Calculated properties

Crystal	System	Theory	Remark	Bader charge of Mo (ground state) [e]	Bader charge of Mo (with the core hole, counting its charge) [e]
Mo(110)-(2×1) with 0.5 ML of O in threefold hollow sites	surface Mo atom (bonded to O and 10 Mo, and to C of the adsorbate; 1.1 Å below the adsorbate-free surface's top heavy atom; one of 2 alike) beside reacted AlMe3 (split into C2H6Al (on O) and CH3 (on Mo)), coverage 0.89 per nm²	r²SCAN on r²SCAN+rVV10 geometries	other products may be lower	0.58	0.12